Calculated properties

| compound | space group | system | method | remark | result |
|---|---|---|---|---|---|
| Mn5Si3-type Zr5Si3 | P63/mcm | Fe substituting for Si, 1 in 12 | r2SCAN+rVV10 | - | density of states within about 0.4 eV of the Fermi level 0.574 states/eV per atom; spin polarisation near the Fermi level 0.60 %; net spin moment of the cell 2.588 μB; largest spin moment on one atom 2.704 μB |
| Ba2Au3Cu | #69 | neutral gold vacancy (VAu) (site 1 of 2), 36-atom cell, from the pure elements | r2SCAN | - | formation energy 1.36 eV |
| NaAg2Cl3 | I4/mmm | (110) surface, 11.0 Å film | r2SCAN+rVV10 | - | electron affinity 3.43 eV |
| Ca2ZnNAs | #11 | (1 0 0) facet, 6.3 Å film | HSE06 | - | electron affinity 1.74 eV |
| CuAsSe2 | #33 | (1 0 0) facet, 7.6 Å film | HSE06 | - | ionization energy 5.53 eV |
| AgSbS2 | #62 | (1 0 0) facet, 12.3 Å film | HSE06 | - | ionization energy 6.09 eV |
| ilmenite-type MgGeO3 | #148 | tungsten dopant on a germanium site (WGe), 1 in 8 | r2SCAN | doubtful: the run may have ended in a false, metastable or unconverged electronic or spin state | substitution energy 1.28 eV |
| D019 WIr3 | P63/mmc | Ni substituting for Ir, 1 in 18 | r2SCAN | - | lattice constant a 5.492 Å; lattice constant c 4.387 Å; mean distance from the doped site to its 12 nearest neighbours 2.709 Å; change in volume per atom -0.839 % |
| CaGa2Al | #62 | (0 0 1) facet, 11.2 Å film | HISS | - | work function 3.71 eV |
| Mg2Y3Al | #164 | cadmium dopant on a magnesium site (CdMg), 1 in 12 | PBEsol | - | density of states within about 0.4 eV of the Fermi level 0.865 states/eV per atom |
| SrScAgTe3 | #11 | - | PBEsol | doubtful: the gap is so narrow that the bands may be inverted | mean electron effective mass 0.43 m_e |
| Mn2PtGe | #123 | silicon dopant on a germanium site (SiGe), 1 in 8 | PBEsol+DMFT | - | largest lasting moment of a d shell in the paramagnet 3.462 μB; largest instantaneous moment of a d shell 3.638 μB |
| SrIrNiZn | - | slab cut parallel to the (11-20) plane, about 8 Å thick, with Co for the outermost Ir | PBEsol | - | net magnetic moment 0.26 μB/atom |
| TiSe2 | #227 | - | PBEsol+DMFT | - | largest lasting moment of a d shell in the paramagnet 0.000 μB; largest instantaneous moment of a d shell 1.456 μB |
| IrPd3 | #139 | neutral oxygen interstitial defect (O_i), 32-atom cell | PBEsol | - | density of states within about 0.4 eV of the Fermi level 1.346 states/eV per atom |
| Mg2Cd3SeTe4 | #160 | (11-20) facet, 9.0 Å film | HSE06 | - | electron affinity 3.60 eV |